First-principles data

Calculations on the recoil ejection of AlF2 from the surface of rearranged form of amorphous Al2O3 with F, then modified (O replaced by 2 F: 0.9 per nm²) (15.64 eV center-of-mass recoil of AlF2 along the outward normal, with its Al atom 1.32 Å below the highest atom and 2 Al-O bonds to the substrate, cell area 1.11 nm², T = 0 K, one trajectory) with r²SCAN molecular dynamics (remark: a learned potential made the glass) yield a normal translational energy of AlF2 at t = 7.93 fs of 14.54 eV, a normal translational energy of AlF2 at t = 16 fs of 12.73 eV, a normal translational energy of AlF2 at t = 24.36 fs of 10.98 eV, a normal translational energy of AlF2 at t = 33.17 fs of 9.33 eV, a normal translational energy of AlF2 at t = 42.67 fs of 7.68 eV and a normal translational energy of AlF2 at t = 55.31 fs of 5.55 eV.